Relaxed structures from a DFT study of interstitial O near the interface of amorphous HfO2 on amorphous InGaZn4O7

They can include metastable forms and reference structures, such as a clean host or a free molecule. Learned potentials proposed many of the starting structures, and made any amorphous part.

A periodic cell (Ga11Hf40In11O157Zn44), relaxed in r2SCAN:
263
Lattice="11 0 0 0 11 0 0 0 26.5684" pbc="T T T"
O 4.322 8.699 0.044
In 3.286 3.302 0.584
O 2.92 6.516 0.649
O 10.918 7.037 0.607
O 9.744 9.449 0.945
O 6.713 8.942 0.995
Zn 0.123 10.907 0.984
Zn 7.333 7.083 1.136
O 1.881 10.013 1.184
O 1.54 4.354 1.282
O 6.157 5.553 1.342
Zn 2.8 8.379 1.431
O 5.188 10.922 1.586
Zn 6.042 1.641 1.816
In 8.06 10.272 1.862
Zn 3.286 0.099 2.017
Zn 4.409 6.048 1.964
Zn 10.175 7.872 2.233
O 2.83 1.978 2.288
O 10.638 1.13 2.408
O 5.396 3.232 2.528
O 7.781 1.192 2.607
Zn 5.466 9.101 2.602
O 8.882 3.994 2.74
Zn 6.936 4.378 2.685
O 8.453 7.146 2.74
O 4.129 7.793 2.855
Ga 9.234 2.236 3.026
Zn 1.487 5.102 3.042
Zn 1.129 1.912 3.286
O 3.467 5.376 3.592
O 0.168 6.428 3.648
O 6.977 9.787 3.715
In 3.78 3.211 3.827
O 3.959 10.603 3.939
O 10.239 9.121 3.951
In 9.029 5.683 4.129
O 1.69 3.478 4.327
Zn 5.766 0.187 4.415
O 7.059 4.882 4.614
Ga 3.555 7.001 4.633
O 2.171 8.367 4.553
Zn 10.27 10.989 4.619
O 9.807 1.885 4.768
Ga 0.409 7.901 4.765
Zn 8.267 8.83 4.786
O 1.305 0.344 4.994
O 5.082 2.064 5.044
Ga 2.724 10.054 5.127
Zn 6.427 3.362 5.531
O 8.26 7.17 5.71
O 5.032 7.39 5.671
Zn 1.041 4.7 5.806
O 10.046 4.995 5.878
Zn 6.502 6.153 6.085
O 8.92 10.366 6.069
Zn 9.565 3.125 6.228
O 2.408 6.094 6.186
O 6.029 10.852 6.393
Ga 1.177 1.416 6.519
O 0.112 7.916 6.574
Zn 5.345 8.981 6.728
Zn 4.688 1.305 6.782
O 7.747 2.447 6.823
O 3.299 9.512 6.845
Ga 7.734 0.511 6.918
O 0.538 3.076 6.913
O 5.343 4.521 6.879
O 2.84 1.155 7.326
In 9.467 6.588 7.352
Zn 10.282 9.594 7.361
Zn 3.699 5.32 7.477
Zn 1.996 7.702 7.527
O 0.076 0.394 7.623
O 7.633 5.523 7.994
O 6.345 8.353 8.322
In 6.567 3.67 8.442
Ga 2.664 10.515 8.416
O 5.209 2.035 8.514
O 7.714 0.282 8.733
Zn 0.674 3.932 8.705
O 10.707 5.606 8.739
O 9.417 8.43 8.729
O 3.467 6.943 8.81
O 1.409 9.177 8.76
O 2.631 4.195 8.887
Zn 3.31 2.393 9.203
Ga 0.237 0.979 9.373
Zn 4.636 8.388 9.434
Zn 5.752 0.552 9.608
In 6.744 6.484 9.607
O 4.182 10.28 9.562
O 2.043 0.829 9.782
O 10.677 2.647 9.78
In 7.72 9.366 9.777
O 5.343 4.93 10.038
In 10.96 8.994 10.303
Zn 8.268 1.378 10.416
O 7.358 3.143 10.421
In 3.292 5.563 10.448
O 10.12 10.935 10.354
Ga 10.298 5.955 10.47
O 6.065 8.039 10.833
O 8.444 6.161 10.878
O 4.064 2.135 11.044
O 6.905 0.011 11.08
O 0.559 7.158 11.051
Zn 5.567 3.388 11.383
In 3.325 0.028 11.513
O 8.956 8.906 11.481
Zn 8.424 4.302 11.625
Zn 10.764 2.65 11.74
O 10.427 4.582 11.714
O 1.582 9.838 11.897
O 3.712 6.966 12.039
O 2.297 4.648 12.084
Zn 2.065 8.001 12.172
Zn 9.428 10.667 12.228
O 9.077 1.631 12.283
Zn 2.729 2.709 12.38
Zn 8.317 7.429 12.544
Ga 5.174 7.989 12.552
O 4.712 9.776 12.559
O 1.014 1.847 12.937
Zn 6.371 10.82 12.933
Zn 0.568 5.472 13.069
O 5.14 4.054 13.182
O 6.553 7.066 13.396
O 3.712 0.955 13.465
O 8.175 4.137 13.545
Zn 3.468 5.124 13.657
Zn 1.043 10.894 13.681
O 6.525 1.651 13.776
O 1.393 7.143 13.765
Ga 8.257 2.306 13.856
O 9.545 6.689 13.885
O 10.207 9.995 13.86
Zn 6.486 5.13 13.969
Zn 10.745 8.146 14.333
O 7.166 9.624 14.267
O 2.942 3.224 14.363
O 10.917 4.29 14.609
Zn 4.072 10.286 14.59
Hf 4.791 2.263 14.69
O 4.515 8.234 14.705
O 2.177 9.744 14.872
Hf 1.121 2.715 14.964
O 9.296 1.547 15.17
Hf 9.269 5.266 15.336
Hf 2.574 7.733 15.415
Hf 8.742 10.367 15.361
O 3.092 5.778 15.472
Hf 6.509 7.883 15.511
O 0.968 0.877 15.577
O 7.262 5.935 15.6
O 4.759 0.71 16.026
O 5.074 3.78 16.073
O 8.456 8.387 16.117
O 8.141 3.774 16.201
O 0.64 7.95 16.153
O 7.524 0.476 16.552
O 10.254 10.019 16.598
O 1.826 3.342 16.758
Hf 1.309 10.293 16.853
O 5.387 6.593 17.01
O 5.874 9.13 17.002
O 9.805 6.052 17.111
Hf 8.713 2.098 17.227
Hf 3.389 4.65 17.175
O 2.905 8.781 17.184
Hf 6.603 4.756 17.392
Hf 10.077 8.069 17.454
Hf 5.838 0.1 17.672
O 10.219 3.518 17.933
O 1.942 0.723 18.05
Hf 4.489 7.947 18.176
O 10.137 1.042 18.283
O 7.264 2.924 18.368
O 2.993 6.262 18.394
Hf 0.897 2.333 18.465
O 4.92 4.324 18.536
O 0.345 9.388 18.624
O 7.702 5.874 18.767
O 8.753 8.686 18.946
O 7.508 0.362 19.033
O 4.732 9.888 18.975
O 2.408 3.78 19.095
O 5.055 1.491 19.184
Hf 9.633 5.114 19.151
O 0.258 6.827 19.341
Hf 9.35 10.655 19.606
O 5.595 7.43 19.859
Hf 4.184 3.2 20.077
Hf 1.834 5.599 20.11
Hf 7.657 7.634 20.27
O 0.67 1.863 20.426
Hf 7.266 2.05 20.357
O 8.735 3.661 20.39
O 0.142 4.433 20.401
Hf 1.027 8.716 20.362
O 2.4 10.239 20.63
Hf 4.349 10.981 20.566
O 2.664 7.493 20.826
O 9.04 1.195 20.9
O 8.986 6.363 20.977
O 5.907 3.477 21.069
O 10.874 10.31 21.052
O 3.327 1.655 21.203
O 3.369 4.758 21.316
O 8.351 9.536 21.309
O 6.174 0.543 21.41
Hf 10.199 2.834 21.515
Hf 4.658 7.44 21.711
Hf 1.522 0.668 21.83
O 4.749 9.472 21.9
O 10.957 7.941 22.035
O 6.731 7.961 22.165
O 1.244 5.788 22.381
Hf 6.675 10.027 22.643
O 7.681 2.534 22.729
O 5.622 5.934 22.686
Hf 9.969 6.13 22.729
O 1.349 2.905 22.788
Hf 9.966 9.861 22.906
O 10.795 1.006 23.047
Hf 6.37 4.109 22.979
O 10.117 4.111 23.072
O 1.375 9.664 23.108
Hf 2.599 4.349 23.197
O 3.597 7.523 23.445
Hf 1.565 7.62 23.409
O 4.483 3.41 23.505
O 2.62 0.639 23.624
O 8.092 5.458 23.589
O 8.296 10.835 23.616
O 8.959 8.036 23.697
O 5.731 0.552 24.169
Hf 7.027 7.14 24.154
Hf 4.017 1.645 24.476
Hf 7.649 1.559 24.537
O 6.169 8.986 24.531
O 10.987 6.741 24.556
Hf 0.352 2.373 24.654
O 2.442 5.666 24.792
Zn 9.01 4.168 24.852
O 10.658 9.711 24.882
O 6.826 3.552 24.979
O 2.405 2.933 25.117
Hf 1.801 10.342 25.098
O 9.368 2.217 25.182
O 5.569 6.201 25.312
O 2.008 8.337 25.316
Hf 3.848 7.165 25.472
O 10.902 4.185 25.607
Hf 9.866 8.083 25.725
O 3.683 0.202 25.876
O 0.775 0.867 25.927
O 8.144 7.096 25.934
Hf 5.549 10.199 26.142
Zn 5.679 4.441 26.294
Hf 1.046 5.621 26.346
O 7.482 0.183 26.368
O 6.648 1.413 26.458

A periodic cell (Ga22Hf80In22O315Zn88, charge +2, net moment 2 μB), relaxed in HSE06:
527
Lattice="11 11 0 -11 11 0 0 0 26.5684" pbc="T T T"
O 4.372 8.633 0.104
O -6.67 8.727 0.148
O -0.099 7.1 0.574
O -0.063 18.136 0.563
O 2.921 6.492 0.652
O 3.128 17.404 0.722
O -1.409 20.585 0.745
In 1.453 2.437 0.848
Zn -3.595 6.902 0.854
O -4.179 8.801 0.903
O -1.324 9.478 0.897
In 1.478 13.484 0.869
O 6.719 8.971 0.95
Zn 0.119 10.775 1.03
Zn -3.676 18.121 1.112
O -4.746 5.414 1.234
O -4.847 16.565 1.325
O 1.328 4.436 1.428
Zn 2.842 8.376 1.427
O 1.857 9.984 1.446
O -5.548 11.082 1.449
Zn -4.936 12.946 1.372
O 5.184 11.027 1.527
Zn 5.824 12.878 1.454
O 1.327 15.456 1.486
O -9.485 10.195 1.599
In -3.118 10.473 1.573
In 7.89 10.536 1.642
Zn -7.28 8.043 1.756
O 1.614 20.031 1.847
O -0.156 1.736 2.012
Zn 4.392 6.025 1.964
O -0.135 12.576 2.023
Zn 4.472 16.479 2.031
Zn -0.895 19.006 2.142
Zn -0.961 7.933 2.21
Zn 3.324 11.05 2.151
O -3.156 12.432 2.244
Zn -7.16 11.38 2.294
O 7.742 12.506 2.309
Zn 5.505 9.133 2.526
O -8.349 12.814 2.468
O 2.618 12.838 2.506
O 5.201 14.42 2.518
O -5.606 14.254 2.62
Zn -4.071 4.321 2.723
O -2.735 7.166 2.717
O -2.109 15.118 2.696
Zn -4.093 15.417 2.723
Ga -1.707 2.38 2.772
O -2.123 4.138 2.753
Ga -1.694 13.359 2.768
O -2.572 18.259 2.787
O 4.2 7.802 2.875
Zn -4.535 8.233 2.869
Zn 1.419 5.154 3.175
O -6.248 7.447 3.169
Zn 1.438 16.109 3.254
O 3.414 5.419 3.599
O 0.053 6.496 3.64
O 7.049 9.94 3.595
Zn 0.94 1.839 3.683
O -3.788 9.872 3.662
Zn 0.963 12.807 3.716
O 3.384 16.33 3.693
O 0.112 17.44 3.691
In -7.273 14.242 3.759
In 3.679 14.129 3.85
O -0.668 20.131 3.883
O -0.742 9.151 3.969
O -6.986 10.455 3.971
O 3.982 10.565 4.014
In -1.946 16.704 4.129
In -2.009 5.73 4.162
O 1.709 3.512 4.399
Zn -5.182 11.031 4.396
Zn 5.783 11.2 4.408
O -1.059 1.827 4.511
Zn 8.233 8.677 4.474
O -1.056 12.86 4.511
O 1.683 14.457 4.501
O 2.283 19.259 4.509
O -3.955 4.885 4.647
Ga 3.612 7.026 4.609
O 2.185 8.334 4.594
O -3.894 15.853 4.647
Zn 10.166 10.899 4.702
Ga 0.464 18.895 4.748
Ga 0.41 7.911 4.773
Zn -0.783 10.947 4.762
Ga 3.668 17.873 4.765
Zn -2.621 8.914 4.906
O -5.992 13.003 5
O 5.068 13.052 5.022
O -9.691 11.259 5.064
O 1.283 11.292 5.119
Ga -8.25 9.963 5.153
Ga 2.741 10.01 5.181
Zn -4.647 14.314 5.462
Zn 6.408 14.346 5.545
O -2.709 7.186 5.714
O 5.056 7.365 5.694
O -2.708 18.176 5.674
Zn 1.043 4.667 5.899
O -0.965 4.946 5.869
O -5.975 7.273 5.938
O -0.96 15.949 5.879
Zn 1.035 15.678 5.951
Zn -1.413 3.034 6.095
O 8.91 10.351 6.082
Zn -1.433 14.057 6.111
Zn -4.472 17.114 6.097
Zn -4.451 6.093 6.196
O -2.039 10.387 6.178
O 2.387 6.064 6.256
O 2.414 17.055 6.293
O -4.949 10.791 6.382
O 6.027 10.828 6.387
O 0.137 18.914 6.549
Ga 1.209 1.317 6.619
O 0.095 7.891 6.576
Zn -6.304 12.279 6.75
Ga 1.211 12.375 6.66
O -3.228 13.392 6.726
O 7.793 13.385 6.74
Zn -5.655 8.947 6.846
Zn 5.367 8.956 6.757
Zn 4.712 12.298 6.785
O 0.496 2.969 6.902
O -7.697 9.479 6.868
O 3.305 9.484 6.889
Ga 7.718 11.47 6.932
O 5.35 15.427 6.933
O -5.657 15.468 6.869
Ga -3.295 11.5 6.972
O 0.466 14.001 6.962
In -1.532 17.558 7.327
In -1.516 6.548 7.362
O -8.129 12.098 7.381
O 2.879 12.121 7.388
Zn -0.768 20.538 7.351
Zn 3.703 5.274 7.49
Zn -0.649 9.542 7.471
Zn 2.003 7.642 7.556
Zn 3.742 16.296 7.556
Zn 2 18.637 7.59
O 0.109 0.293 7.683
O 0.106 11.345 7.712
O -3.383 5.523 8
O -3.383 16.518 7.976
O -4.627 8.342 8.42
O 6.349 8.328 8.361
In -4.433 14.652 8.415
Ga -8.323 10.452 8.466
Ga 2.671 10.457 8.467
O -5.747 12.993 8.486
O 5.252 12.993 8.527
In 6.579 14.642 8.474
Zn 0.656 3.864 8.71
O -0.309 5.545 8.746
O 7.718 11.236 8.741
O -0.311 16.578 8.736
O -1.584 19.375 8.73
O -1.573 8.371 8.774
O 1.396 9.125 8.78
O -3.285 11.258 8.769
Zn 0.652 14.892 8.757
O 1.457 20.097 8.823
O 2.62 4.137 8.892
O 3.475 6.898 8.852
O 2.622 15.147 8.931
O 3.496 17.897 8.891
Zn -7.664 13.344 9.198
Zn 3.34 13.353 9.227
Ga 0.253 0.913 9.422
Zn -6.351 8.344 9.542
Zn 4.644 8.34 9.475
Ga 0.255 11.931 9.459
O -6.802 10.239 9.596
O 4.186 10.231 9.6
Zn -5.25 11.525 9.633
Zn 5.756 11.496 9.616
In -4.255 17.447 9.613
In -4.247 6.459 9.651
O -0.305 2.58 9.804
In -3.257 9.342 9.82
In 7.726 9.326 9.788
O -8.945 11.772 9.81
O 2.06 11.772 9.822
O -0.299 13.596 9.842
O -5.658 15.897 10.012
O 5.361 15.896 10.05
In -0.05 19.943 10.293
In -0.033 8.946 10.351
O -0.868 10.871 10.393
O 10.127 10.87 10.374
Zn 8.269 12.343 10.426
Zn -2.743 12.369 10.442
O -3.638 14.133 10.394
O 7.374 14.115 10.421
In 3.297 5.509 10.45
Ga -0.702 5.917 10.475
In 3.312 16.509 10.489
Ga -0.717 16.932 10.467
O -2.551 6.117 10.888
O -4.921 7.981 10.907
O 6.073 7.981 10.856
O -2.566 17.121 10.872
O -6.917 13.085 11.031
O 0.556 7.112 11.064
O -4.077 10.978 11.101
O 6.924 10.966 11.085
O 4.074 13.091 11.06
O 0.533 18.131 11.063
Zn 5.575 14.34 11.391
Zn -5.432 14.359 11.361
O -2.042 8.864 11.507
In -7.672 10.992 11.533
In 3.331 10.987 11.538
O -2.051 19.858 11.474
Zn -2.561 4.268 11.646
Zn -2.572 15.272 11.63
O -0.566 4.55 11.722
O -0.575 15.569 11.718
Zn -0.226 2.62 11.762
Zn -0.232 13.64 11.796
O -9.404 9.82 11.924
O 1.597 9.797 11.917
O 2.308 4.607 12.076
O 3.722 6.914 12.059
O 2.303 15.61 12.102
O 3.71 17.936 12.067
Zn 2.075 7.954 12.185
Zn -1.584 10.635 12.248
Zn 9.42 10.617 12.231
Zn 2.054 18.971 12.17
O -1.921 12.613 12.295
O 9.085 12.599 12.287
Zn -8.241 13.68 12.401
Zn 2.745 13.675 12.414
Zn -2.697 18.39 12.544
Zn -2.699 7.389 12.562
Ga -5.841 7.962 12.612
Ga 5.172 7.956 12.565
O 4.713 9.741 12.572
O -6.291 9.755 12.585
Zn -4.632 10.795 12.948
Zn 6.368 10.791 12.935
O 1.029 1.841 12.971
O 1.022 12.836 12.989
Zn 0.547 5.46 13.09
Zn 0.549 16.466 13.085
O -5.855 15.022 13.163
O 5.143 15.024 13.181
O -4.453 7.037 13.443
O 6.543 7.042 13.422
O 3.72 11.938 13.463
O -7.277 11.96 13.452
O -2.82 4.107 13.566
Zn 3.482 5.12 13.624
O -2.821 15.113 13.555
Zn -9.961 10.877 13.693
Zn 1.041 10.88 13.708
Zn 3.479 16.105 13.65
O 1.392 7.132 13.786
O -4.46 12.627 13.785
O 6.535 12.626 13.77
O 1.386 18.139 13.777
O -1.44 6.664 13.891
O -0.796 9.988 13.882
Ga -2.736 13.287 13.863
Ga 8.266 13.276 13.851
O -1.447 17.669 13.88
O -0.803 20.984 13.874
Zn -4.507 5.093 13.987
Zn -4.511 16.097 13.972
Zn -0.255 8.136 14.341
O -3.835 9.605 14.292
O 7.164 9.603 14.281
Zn -0.262 19.136 14.336
O 2.956 3.216 14.405
O 2.954 14.201 14.414
Zn -6.932 10.283 14.608
Zn 4.069 10.268 14.612
O -0.074 15.276 14.643
O -0.073 4.277 14.651
O -6.486 8.216 14.713
O 4.508 8.221 14.725
Hf -6.193 13.249 14.679
Hf 4.805 13.241 14.683
O -8.821 9.744 14.892
O 2.173 9.739 14.899
Hf 1.136 2.702 14.978
Hf 1.133 13.705 15.001
O -1.705 12.538 15.184
O 9.291 12.534 15.179
Hf -1.724 16.273 15.349
Hf -1.72 5.272 15.365
O 3.101 5.773 15.441
Hf 2.573 7.729 15.432
Hf -2.261 10.346 15.378
Hf 8.735 10.338 15.373
Hf 2.568 18.733 15.416
Hf -4.491 7.857 15.532
Hf 6.504 7.859 15.524
O 3.088 16.773 15.451
O -3.731 5.907 15.626
O -10.035 11.874 15.602
O 0.97 11.875 15.617
O -3.736 16.908 15.608
O -6.23 11.704 16.019
O 4.764 11.702 16.023
O -5.901 14.785 16.036
O 5.097 14.783 16.038
O -2.527 8.359 16.109
O -2.533 19.358 16.109
O -2.808 3.776 16.24
O 0.64 7.955 16.169
O -2.81 14.778 16.231
O 0.64 18.96 16.159
O -0.753 10.015 16.623
O -3.461 11.472 16.566
O 7.529 11.471 16.55
O -0.76 21.008 16.62
O 1.822 3.322 16.806
O 1.825 14.329 16.824
Hf -9.703 10.291 16.865
Hf 1.304 10.291 16.878
O -5.632 6.577 17.009
O 5.389 6.585 17.013
O -5.132 9.112 17.014
O 5.868 9.115 17.007
Hf 3.382 4.636 17.11
Hf 3.376 15.649 17.131
O -1.186 17.039 17.133
O -1.185 6.044 17.154
O -8.105 8.779 17.187
O 2.898 8.781 17.199
Hf -2.27 13.089 17.221
Hf 8.727 13.076 17.213
Hf -4.42 4.714 17.366
Hf -4.407 15.731 17.367
Hf -0.916 8.061 17.459
Hf -0.912 19.048 17.461
Hf -5.156 11.081 17.67
Hf 5.84 11.075 17.664
O -0.767 3.515 18.069
O -9.072 11.706 18.087
O 1.928 11.712 18.095
O -0.756 14.521 18.055
Hf -6.533 7.941 18.175
Hf 4.478 7.938 18.187
O -0.856 1.041 18.287
O 2.984 6.236 18.313
O -0.863 12.048 18.311
O -3.761 13.866 18.326
O 7.24 13.862 18.327
O 2.974 17.236 18.338
Hf 0.902 2.318 18.508
Hf 0.896 13.316 18.527
O -6.117 15.278 18.488
O 4.87 15.257 18.498
O 0.316 20.405 18.642
O -3.348 5.814 18.739
O 0.305 9.409 18.657
O -3.324 16.825 18.746
O -2.272 8.686 18.905
O -2.255 19.667 18.923
O -6.282 9.893 18.974
O 4.734 9.883 18.974
O -3.522 11.279 19.028
O 7.482 11.283 19.009
O 2.316 3.816 19.199
Hf -1.487 5.091 19.181
O -5.897 12.496 19.216
O 5.08 12.491 19.22
O 2.304 14.805 19.23
Hf -1.454 16.102 19.185
O 0.301 17.869 19.341
O 0.336 6.886 19.375
Hf -1.648 10.614 19.57
Hf 9.352 10.613 19.551
O -5.387 7.433 19.831
O 5.623 7.424 19.843
Hf 1.871 5.695 20.059
Hf -6.814 14.247 20.076
Hf 4.162 14.228 20.088
Hf 1.839 16.684 20.092
Hf -3.356 7.702 20.266
Hf 7.653 7.675 20.284
Hf -3.807 12.983 20.307
Hf 7.185 12.973 20.296
O -2.394 3.652 20.406
Hf 1.05 8.757 20.375
O -2.356 14.623 20.367
Hf 1.045 19.778 20.37
O 0.601 2.026 20.516
O 0.619 13.002 20.538
O 2.757 7.572 20.631
O -8.616 10.315 20.607
O 2.387 10.296 20.569
Hf -6.661 10.988 20.558
Hf 4.345 10.966 20.561
O -0.092 4.669 20.739
O -0.065 15.681 20.729
O 2.73 18.586 20.651
O 8.974 12.136 20.829
O -2 6.438 20.861
O -2.036 12.112 20.86
O -2.032 17.388 20.929
O -0.144 21.36 21.035
O -0.134 10.337 21.067
O -7.703 12.695 21.11
O -5.11 14.407 21.117
O 5.887 14.418 21.092
O 3.559 4.985 21.202
O 3.316 12.658 21.188
O 3.574 16.01 21.186
O -2.656 9.504 21.296
O 8.356 9.519 21.294
O 6.15 11.515 21.427
O -4.864 11.523 21.454
Hf -1.017 2.741 21.573
Hf -1.014 13.728 21.577
Hf -6.34 7.41 21.652
Hf 4.684 7.4 21.681
Hf 1.568 11.693 21.833
Hf -9.428 11.757 21.82
O 4.709 9.447 21.91
O -6.307 9.451 21.904
O -0.065 18.966 22.041
O -4.311 7.989 22.14
O -0.09 7.989 22.09
O 6.712 7.992 22.154
O 1.384 5.943 22.304
O 1.406 16.937 22.324
Hf -0.771 5.89 22.379
Hf -0.775 16.885 22.442
O -5.309 5.905 22.672
O 5.763 5.897 22.651
Hf -4.415 10.039 22.715
Hf 6.616 10.041 22.705
O 7.835 13.508 22.67
O -3.13 13.558 22.674
Hf -1.116 20.863 22.822
Hf -1.138 9.883 22.854
Hf 6.575 15.097 22.895
O -0.138 1.201 22.981
O 1.704 3.241 22.984
O -9.546 9.728 23.003
O 1.626 9.724 23.016
O -0.149 12.17 22.961
Hf -4.468 15.071 22.968
Hf 2.925 4.688 23.142
O 1.828 14.33 23.067
O -0.777 3.941 23.241
O -0.664 14.939 23.19
Hf 3.034 15.768 23.163
O -2.76 5.558 23.267
O 3.542 7.247 23.364
O -2.704 16.494 23.448
O 3.546 18.251 23.364
Hf 1.521 18.703 23.443
Hf 1.508 7.713 23.47
O -2.733 10.936 23.508
O 8.292 10.915 23.543
O -6.401 14.512 23.639
O -8.416 11.897 23.658
O 4.686 14.523 23.656
O 2.354 12.003 23.779
O -2.161 19.282 23.787
O -2.276 8.368 23.881
Hf -3.945 7.086 24.038
Hf -3.901 18.082 24.08
O 5.752 11.612 24.229
O -5.295 11.621 24.297
Hf 0.44 2.602 24.497
O -0.076 6.742 24.467
O -5.01 8.889 24.505
O 6.086 8.913 24.497
Hf 0.572 13.502 24.489
O -0.028 17.772 24.47
Hf -3.212 12.527 24.645
Hf 7.684 12.552 24.61
O -0.218 9.64 24.739
Hf 4.048 12.898 24.819
O -0.303 20.788 24.812
O 2.404 5.677 24.864
Hf -9.125 10.486 24.909
Hf -6.945 12.917 24.867
O 7.292 14.653 24.914
Zn -1.847 15.165 24.876
O 2.477 16.721 24.922
Zn -1.948 4.609 24.984
Hf 1.846 10.44 25.007
O -3.831 14.582 24.96
O -1.444 13.154 25.114
O 2.16 19.481 25.243
O -1.473 1.839 25.284
O -5.398 6.198 25.281
O 5.583 6.153 25.251
O 2.134 8.415 25.277
Hf -7.105 7.214 25.49
Hf 3.873 7.161 25.474
O 2.317 2.92 25.559
Hf -1.166 8.098 25.641
Hf -1.184 19.084 25.64
O -0.167 4.168 25.747
O 3.682 11.04 25.733
O 2.433 13.883 25.652
O 0.025 15.161 25.733
O -2.663 6.648 25.755
O -7.376 11.091 25.865
O -2.825 17.995 25.912
O 0.856 0.908 25.962
O 0.806 11.882 26.042
Hf -5.426 10.235 26.066
Hf 5.571 10.184 26.06
Zn 10.027 11.195 26.207
O -3.615 11.292 26.234
Zn 5.935 15.388 26.154
Zn -5.091 15.453 26.24
O 7.341 11.336 26.284
O 5.208 13.573 26.304
Hf 1.056 5.64 26.424
O -5.902 13.668 26.393
Hf 1.117 16.651 26.46
